Computed values

formula, space group, case, functional, isotope shift of the harmonic wavenumber (³⁰Si in place of ²⁸Si at a Si 1.72 Å from the defect's F) [cm-1]
diamond cubic Si, Fd-3m, "Pt–F complex (Pt_Si–F_i), charge 0, C1 but nearly Cs symmetry, local vibrational mode: the only one, mainly a stretch of Si-F", r²SCAN, -5.9